First-principles data

Q: What does r2SCAN+rVV10 give for an isolated slab with 7 metal-atom layers built from bulk P42/nmc HfO2 in the (100) orientation (indexing cell: 3.6 × 3.6 × 5.2 Å, adsorbates: none) (remark: not checked against measurements)?
A: The effective coordination number in cation layer 1 (counted from the surface, mean of both faces) is 5.7, the effective coordination number in cation layer 2 (counted from the surface, mean of both faces) is 6.7, the effective coordination number in cation layer 3 (counted from the surface, mean of both faces) is 6.0 and the effective coordination number in cation layer 4 (counted from the surface, mean of both faces) is 7.3.

Task: estimate the r2SCAN+rVV10 result for a free-standing (011) slab of nonpolar orthorhombic (Pbcn) ZrO2 with 8 cation layers (indexing cell: 5.0 × 5.6 × 5.2 Å, adsorbates: none) (remark: not checked against measurements; the Pbcn crystal isn't quite a minimum; the film left that phase as it relaxed, and what it became depends on the search).
Answer: effective coordination number in cation layer 1 (counted from the surface, mean of both faces) 4.7, effective coordination number in cation layer 2 (counted from the surface, mean of both faces) 5.6, effective coordination number in cation layer 3 (counted from the surface, mean of both faces) 6.3 and effective coordination number in cation layer 4 (counted from the surface, mean of both faces) 6.1

Q: What does r2SCAN+rVV10 give for a vacuum-separated Hf0.5Zr0.5O2 (101) slab containing 8 cation planes and constructed from the non-centrosymmetric orthorhombic structure (space group Pca2_1) (polar axis along c, alternating Hf and Zr planes, 5 H2O adsorbed per 37 Å² surface cell on each side) (remark: not checked against measurements)?
A: The effective coordination number in cation layer 1 (counted from the polarization's positive face) is 6.6, the effective coordination number in cation layer 2 (counted from the polarization's positive face) is 6.5, the effective coordination number in cation layer 3 (counted from the polarization's positive face) is 6.6, the effective coordination number in cation layer 4 (counted from the polarization's positive face) is 6.5, the effective coordination number in cation layer 5 (counted from the polarization's positive face) is 6.5 and the effective coordination number in cation layer 6 (counted from the polarization's positive face) is 6.5.